{"compound": "MgHf2N3", "space_group": "No. 62", "method": "r2SCAN", "formation enthalpy [eV/atom]": -1.77}
{"compound": "Cs3Bi4", "space_group": "No. 71", "method": "r²SCAN+rVV10", "formation enthalpy [eV/atom]": -0.43}
{"compound": "Mn5Co6Ga", "space_group": "No. 65", "method": "r2SCAN", "formation enthalpy [eV/atom]": -0.15}
{"compound": "skutterudite Sn3Ir2Te3", "space_group": "No. 148", "method": "r2SCAN", "formation enthalpy [eV/atom]": -0.45}
{"compound": "AgCuZnGeTe4", "space_group": "No. 82", "method": "HSE06+D3", "formation enthalpy [eV/atom]": -0.18}
{"compound": "Cr4Ti2O9", "space_group": "No. 9", "method": "r²SCAN+U", "formation enthalpy [eV/atom]": -2.61}
{"compound": "Ac2S3", "space_group": "R-3c", "method": "r2SCAN", "formation enthalpy [eV/atom]": -2.46}
{"compound": "MgZn4Se5", "space_group": "No. 36", "method": "r2SCAN", "formation enthalpy [eV/atom]": -0.96}